[PET-OMat-S (machine-learned potential)] MnGa2SbO8 (space group Cmmm), at 5 GPa: cell volume per atom = 10.5 A^3/atom
[r2SCAN+rVV10] V2TiS4Se2 (space group P3m1): N(E) within ~0.2 eV of EF = 0.161 states/eV per atom, spin polarization near EF = 4.41 %, maximum atom-resolved spin moment = 1.089 μB
[PBEsol] MnFe6Ge6 (space group P6/mmm), +2% uniaxial strain along [11-20], other dimensions held: net magnetization = 0.94 Bohr magnetons per atom
[vdW-DF-C09] 1T-WSe2 (space group P-3m1): computed band gap = 0.00 eV [lab value: WSe2 (2H): band gap = 1.2 eV (indirect, bulk, approximate)]
[PET-OMAD-S (machine-learned potential)] AgAl4Na2Pd3 (space group P-4m2, #115) (remark: doubtful: it relaxed to a cell whose proportions differ from the given one's by over 8%): G_VRH = 15.77 GPa, VRH-averaged elastic modulus E = 44.05 GPa, elastic modulus C11 = 77.95 GPa, elastic modulus C12 = 58.82 GPa, elastic modulus C13 = 76.58 GPa, elastic modulus C33 = 108.4 GPa
[WC] AuBr6Ta (space group R-3, #148), at 8 GPa: computed smallest valence-to-conduction band gap at the same k-point = 0.779 eV
[PBEsol] wolframite-type indium orthoniobate: mh* (harmonic average over directions) = 1.943 m_e
[WC] MgNi7 (space group Fm-3m, #225), +0.5% biaxial strain in the (001) plane (remark: doubtful): net magnetization = 0.40 Bohr magnetons per atom
[rVV10] C10H10O4S2 (space group P-1): mh* (harmonic average over directions) = 1.522 m_e
[RS-DDH] nickelous oxide (space group R-3m, #166): maximum atom-resolved spin moment = 1.583 μB [lab value: ordered moment = 1.8 μB (NaCl type, rhombohedrally distorted, for Ni)]
[PBEsol] FeLaSe3 (space group Pnma, #62): net magnetization = 0.53 Bohr magnetons per atom
[PBEsol] BeCd6Se7 (space group R3, #146) (remark: without LO-TO splitting): maximum zone-center phonon frequency (no LO-TO splitting) = 448 cm^-1
[r2SCAN] MgPdPtGe2 (space group I-4m2): cell volume per atom = 17.9 A^3/atom
[SevenNet-0 (machine-learned potential)] MgMoN2 (space group R-3m, #166) (remark: without LO-TO splitting): maximum zone-center phonon frequency (no LO-TO splitting) = 629 cm^-1
[WC] A15 PbV3: computed band gap = 0.00 eV [lab value: band gap = 0 eV (A15, a metal, no gap)]
[r2SCAN] ordered Mg0.5Zn0.5In2O4 (space group Amm2, #38): computed smallest valence-to-conduction band gap at the same k-point = 1.818 eV
[r2SCAN] As2Ba2MnO2Zn2 (space group I4/mmm, #139), spins alternating (101) planes: net magnetization = 0.00 Bohr magnetons per atom
[r2SCAN] PSi5, freestanding sheet, on the lattice of As5P (remark: doubtful: it relaxed to a cell whose proportions differ from the given one's by over 8%): workfunction = 4.62 eV
[PBEsol] Al3Co2Mn (space group I4/mmm, #139): cell volume per atom = 11.6 A^3/atom
[HSE06] Fe4MnPt3 (space group Pm, #6), +2% biaxial strain in the (001) plane: N(E) within ~0.4 eV of EF = 0.332 states/eV per atom, maximum atom-resolved spin moment = 4.043 μB
[PBEsol] O5SeSn (space group C2/c, #15): median photon energy hν for optical transitions = 7.944 eV
[PBEsol+DMFT] VAu2 (space group Cmcm), -0.5% biaxial strain in the (001) plane: largest local d moment surviving at long times in the paramagnet = 2.223 μB, maximum equal-time d-shell moment = 2.741 μB
[r2SCAN+rVV10] MoS6SnTi (space group R3, #146): ΔHf = -0.87 eV per atom
[SCAN] BaAl2V2O8 (space group P-3): net magnetization = 0.15 Bohr magnetons per atom